Computed values

We ran r²SCAN + SOC on negative charge carriers (e⁻) in Au2 Ba4 O8 Sr1 (space group I4/mmm) and found that its maximum PF/τ at 300 K is 5.1 ×10¹⁰ W/(m K² s), its maximum PF/τ at 600 K is 14 ×10¹⁰ W/(m K² s) and its maximum PF/τ at 900 K is 24 ×10¹⁰ W/(m K² s). We ran HSE06 + SOC on negative charge carriers (e⁻) in orthorhombic SiSe2 and found that its (S²σ/τ)_max at T = 900 K subject to abs(S) ≥ 100 μV/K is 22 ×10¹⁰ W/(m K² s). We ran HSE06 + SOC on negative charge carriers (e⁻) in C2 Ca1 N2 O2 (space group R3c) and found that its maximum PF/τ at 300 K is 18 ×10¹⁰ W/(m K² s), its maximum PF/τ at 600 K is 18 ×10¹⁰ W/(m K² s) and its maximum PF/τ at 900 K is 19 ×10¹⁰ W/(m K² s). We ran HSE06 + SOC on negative charge carriers (e⁻) in Ag1 Al1 S1 Te1 (space group I212121) and found that its maximum PF/τ at 300 K is 1.9 ×10¹⁰ W/(m K² s), its maximum PF/τ at 600 K is 5.3 ×10¹⁰ W/(m K² s) and its maximum PF/τ at 900 K is 9.5 ×10¹⁰ W/(m K² s). We ran HSE06 + SOC on holes in Ag1 Bi1 Cl2 S1 (space group Cmcm) and found that its (S²σ/τ)_max at T = 300 K subject to abs(S) ≥ 100 μV/K is 14 ×10¹⁰ W/(m K² s). When electrons in NaGaCr2O8 (space group C2/m) is calculated with r²SCAN + SOC, the maximum PF/τ at 300 K is 12 ×10¹⁰ W/(m K² s), the maximum PF/τ at 600 K is 23 ×10¹⁰ W/(m K² s) and the maximum PF/τ at 900 K is 26 ×10¹⁰ W/(m K² s). We ran HSE06 + SOC on negative charge carriers (e⁻) in C6H6BrCdNO3 (space group P-1) and found that its maximum PF/τ at 300 K is 5.5 ×10¹⁰ W/(m K² s), its maximum PF/τ at 600 K is 6.4 ×10¹⁰ W/(m K² s) and its maximum PF/τ at 900 K is 6.0 ×10¹⁰ W/(m K² s). We ran r²SCAN + SOC on holes in Ba2 O5 Y2 (space group P4/mmm) and found that its (S²σ/τ)_max at T = 300 K subject to abs(S) ≥ 100 μV/K is 6.9 ×10¹⁰ W/(m K² s). When negative charge carriers (e⁻) in Se2 Sr1 Te1 (space group Pm) is calculated with r²SCAN + SOC (remark: The undoped crystal's own electrons and holes change the coefficient by 10 μV/K or more up to 10¹⁸ per cm³ at 600 K and up to 10¹⁹ at 900 K, and the second set's often at heavier doping and lower temperature too. Those values hang on the gap, and on giving electrons and holes the same relaxation time. r2SCAN usually makes a gap too narrow. HSE06 gives these bands a gap of 0.78 eV), the (S²σ/τ)_max at T = 300 K subject to abs(S) ≥ 100 μV/K is 4.4 ×10¹⁰ W/(m K² s), the (S²σ/τ)_max at T = 600 K subject to abs(S) ≥ 100 μV/K is 14 ×10¹⁰ W/(m K² s) and the (S²σ/τ)_max at T = 900 K subject to abs(S) ≥ 100 μV/K is 33 ×10¹⁰ W/(m K² s). We ran r²SCAN + SOC on holes in Cs2 Li1 S4 V1 (space group Fddd) and found that its maximum PF/τ at 300 K is 8.6 ×10¹⁰ W/(m K² s), its maximum PF/τ at 600 K is 15 ×10¹⁰ W/(m K² s) and its maximum PF/τ at 900 K is 18 ×10¹⁰ W/(m K² s). When holes in As1 Li1 Mo2 O9 (space group Pmmn) is calculated with r²SCAN + SOC, the maximum PF/τ at 300 K is 12 ×10¹⁰ W/(m K² s), the maximum PF/τ at 600 K is 22 ×10¹⁰ W/(m K² s) and the maximum PF/τ at 900 K is 27 ×10¹⁰ W/(m K² s). We ran HSE06 + SOC on holes in AgCuIn2S4 (space group I-4) and found that its maximum PF/τ at 300 K is 17 ×10¹⁰ W/(m K² s), its maximum PF/τ at 600 K is 43 ×10¹⁰ W/(m K² s) and its maximum PF/τ at 900 K is 65 ×10¹⁰ W/(m K² s). We ran HSE06 + SOC on holes in H4 Li3 Rh1 (space group Cmcm) and found that its maximum PF/τ at 300 K is 63 ×10¹⁰ W/(m K² s), its maximum PF/τ at 600 K is 110 ×10¹⁰ W/(m K² s) and its maximum PF/τ at 900 K is 130 ×10¹⁰ W/(m K² s). We ran HSE06 + SOC on electrons in TeSe3O (space group P1) and found that its maximum PF/τ at 300 K is 14 ×10¹⁰ W/(m K² s), its maximum PF/τ at 600 K is 25 ×10¹⁰ W/(m K² s) and its maximum PF/τ at 900 K is 27 ×10¹⁰ W/(m K² s). We ran HSE06 + SOC on negative charge carriers (e⁻) in Ca5 N6 Si2 (space group C2/c) and found that its (S²σ/τ)_max at T = 300 K subject to abs(S) ≥ 100 μV/K is 2.7 ×10¹⁰ W/(m K² s) and its (S²σ/τ)_max at T = 600 K subject to abs(S) ≥ 100 μV/K is 10 ×10¹⁰ W/(m K² s). We ran r²SCAN + SOC on negative charge carriers (e⁻) in Hg2 O3 Te1 (space group Pma2) and found that its (S²σ/τ)_max at T = 300 K subject to abs(S) ≥ 100 μV/K is 3.6 ×10¹⁰ W/(m K² s).